DFT results

SiCl4* → SiCl3* + Cl* on Co-precovered, Si-terminated CoSi2(111) (5.4 Co/nm²), A = 1.12 nm² by r2SCAN+rVV10//rev-vdW-DF2 (remark: the same calculation in rev-vdW-DF2 missed its lab check on clean surfaces' barriers; may include the slab's own magnetism; the program warned about an electronic state; the saddle is mainly another motion than the bond's breaking; it binds differently on the clean surface) -> ΔETS relative to the clean surface (gas-phase reference for both) -1.38 eV
Ru-doped Σ7(111) twist grain boundary in fcc Cu, Γ = 1/1.16 atoms/nm² by r²SCAN (remark: not checked against measurements) -> surface segregation energy from a substitutional site in bulk Cu, solute at its most stable site on either fracture surface (negative if bound) 0.11 eV
alpha-quartz SiO2 (space group P3221), Sn on Si's site next to interstitial Na, in its lowest form at each charge by DD-r2SCAN (remark: not checked against measurements) -> minimum eigenvalue of the elastic dipole tensor P(q = +1), electron chemical potential at the VBM (positive for a defect that expands the host) 0.1 eV, middle eigenvalue of the elastic dipole tensor, charge state +1, EF at the valence band maximum (positive for lattice expansion) 5.5 eV, largest principal value of the elastic dipole tensor in charge state +1 with the Fermi level at the VBM (positive for lattice expansion) 11.8 eV
SiF4 + SiCl4 → SiClF3 + SiCl3F (gas-phase ligand exchange) by ωB97X-D3(BJ) -> ΔS‡(298 K, 1 bar) relative to separated reactants on the singlet surface -154.6 J/(mol K), ZPE contribution to ΔH‡ relative to the separated reactants on the singlet surface 1.3 kJ/mol
amorphous In-Ga-Zn oxide (In:Ga:Zn = 1:1:4), O atom (bonded to 1 In and 3 Zn; to 2 In and 2 Zn without the defect; 3.55 Å from the defect) at interstitial H (charge -1; as a hydroxyl; nearest metals Ga at 2.4 Å, Ga at 2.6 Å, Ga at 2.6 Å, Zn at 2.7 Å and Zn at 2.8 Å) by r²SCAN (remark: not checked against measurements; a learned potential made the glass; it may ionize in a larger cell; metals trap two of the electrons, and in HSE06 such forms are almost never as stable as charge +1; includes a lasting rearrangement of the glass; without the cell's charged background, about 0.2 eV higher per unit of positive charge; with the core hole its sign may differ) -> initial-state O 1s core-level shift (CLS) from the mean O binding energy in the defect-free film -0.34 eV, O 1s binding energy shift in the initial-state approximation, relative to the same atom without the defect 0.31 eV
reaction HfHCpCl* → HfHCl* + (Cp)* on Hf/N-terminated HfN(100) by rev-vdW-DF2 (remark: close to its periodic image, so may depend on the cell's size; a much lower path may exist; DFT didn't follow the whole path) -> Hf-C bond length in the transition state (breaking bond) 3.87 Å, imaginary frequency of the transition state (magnitude, rigid slab) 25 cm-1, Bader charge on the adsorbate in the transition state (net) -1.01 e, ZPE correction to the forward barrier -0.05 eV
hydroxyl-covered wurtzite-type ZnO(0001) bearing 5.6 bridge-bonded OH groups per square nanometer, surface Zn atom (bonded to 3 O, and to O of the adsorbate; 1.2 Å below the adsorbate-free surface's top heavy atom) beside the adsorbed product of the step O-Sn(OMe)3* + H2O → O-Sn(OH)(OMe)2* + MeOH (earlier: Sn(OMe)4 monomer binds at O-H and loses OMe as MeOH), surface coverage 0.92 nm⁻² by r2SCAN ΔSCF on r2SCAN+rVV10 geometries (remark: its lab check passed, but had no case like this; the slab has an unscreened polarization field; the product may have lower forms) -> Zn 2p3/2 final-state shift vs. the substrate line 0.20 eV
bare rutile SnO2(110), etch step *SnBr + HBr(g) → *SnBr-Br + H (on 1 O) (HBr splitting its H-Br bond; once the site has reacted with 1 HBr), 1.29 nm² cell by r2SCAN+rVV10 (remark: sensitive to the slab's thickness; the saddle covers only a later part of the step; charges from the smooth valence density) -> Σq_Bader (gas-derived atoms, TS) 0.03 e